Calculated properties

crystal; space group; case; experimental value; method; result
AuGaO2; R-3m; -; -; r2SCAN+rVV10; incompressibility 185 GPa
LuCuO₃; Pnma; -; -; r2SCAN+U; "D_calc 9.09 g/cm³; signed distance to the hull of all other phases (positive above) 67 meV atom⁻¹"
InS; P6₃/mmc; -; -; r2SCAN+rVV10; "modulus of elasticity in shear 17 GPa; elastic modulus 43 GPa"
MgAlNOF₆; Imma; -; -; HSE06+D3; "calculated smallest direct gap 2.92 eV; D_calc 2.64 g/cm³; signed distance to the hull of all other phases (positive above) 41 meV atom⁻¹"
β-MoGe₂; -; -; -; G₀W₀@r2SCAN; "inelastic lifetime τ of 2 eV electrons in the G0W0 approximation 16.2 fs; λ_IMFP of electrons at an energy of 2 eV (G0W0) 8.0 nm; λ_IMFP of electrons at an energy of 5 eV (G0W0) 2.1 nm; hot-hole lifetime at 2 eV (G0W0) 15.8 fs; hot-hole inelastic mean free path λh at 2 eV from one-shot GW 5.6 nm"
Co₈As; I4/mmm; -; -; r²SCAN; "highest magnetic moment on any atom 1.89 μB; magnetisation μ0M 1.65 T; magnitude of the spin polarization at the Fermi level 63 %; min(E_non-FM) − EFM 160 meV per magnetic atom"
HfSi₂O₆; C2/c; -; -; G₀W₀@r2SCAN (with r2SCAN's spin-orbit coupling added); "calculated minimum direct band gap (G0W0+SOC) 9.00 eV; calculated difference between the direct and fundamental band gaps (G0W0+SOC) 0.04 eV"
Cd₄Se₃S; I4̄2m; -; -; r²SCAN; incompressibility 54 GPa
Ge₇Se(101) surface; P2/m; -; -; r²SCAN; electron work function 4.9 eV
NiTh₂Te₆; Pm; -; -; r²SCAN; "D_calc 7.65 g/cm³; signed distance to the hull of all other phases (positive above) 71 meV atom⁻¹; cohesive energy (E_coh) 4.32 eV per atom; N(EF) 0.24 per eV per atom"
Tm₄S₃; Pm3̄m; -; -; r2SCAN with the coupling to phonons; γ (r2SCAN) 9.83 mJ/(mol K²)
orthorhombic BaSi₂; -; temperature: 300; thermal conductivity 1.55 W/(m K) (293 K); r²SCAN; "max. principal κL (300 K, BTE, r2SCAN) 1.58 W/m·K; average lattice thermal conductivity κL at 300 K without isotope scattering (Boltzmann transport equation, r2SCAN) 1.45 W/m·K; four-phonon scattering rate of heat-carrying phonons normalized to their total rate at 300 K (Boltzmann equation, r2SCAN functional) 5.1 %; MFP below which phonons contribute 50% of κ_lat at 300 K (r²SCAN, BTE) 34.3 nm; κL along a at 300 K (BTE, r2SCAN) 1.31 W/m·K; b-axis κl at T = 300 K obtained by solving the BTE with the r²SCAN functional 1.58 W/m·K"
SrTe; P6₃/mmc; -; -; r²SCAN; formation energy from the elements -2.0 eV per atom
Be₇O₆S; R3; temperature: 300; -; HSE; c-axis κl at T = 300 K obtained by solving the BTE at the HSE06 level 69.76 W/m·K
Ta₃BC₂; P3̄m1; -; -; r²SCAN; incompressibility 313 GPa
LiZn₂GaO₄; I4̄2m; temperature: 300; -; Boltzmann equation in the hybrid HSE06; "mean phonon thermal conductivity at 300 K from Boltzmann transport with the HSE06 hybrid functional 24.55 W/m·K; κL along the lowest-κ direction at 300 K (HSE06, BTE) 22.45 W/m·K; κL anisotropy (max/min) at 300 K from the HSE06 phonon BTE 1.28; phonon ⟨Γ/ω⟩ at 300 K (HSE06, BTE) 1.08 %; coherence fraction κC/κL at 300 K (HSE06, BTE) 0.65 %"